First-principles data

compound	symmetry	method	lowest zone-center optical phonon frequency (negative if imaginary) [cm^-1]
Sn3MgS4	Pm-3m	PET-OMat-S (machine-learned potential)	-94.90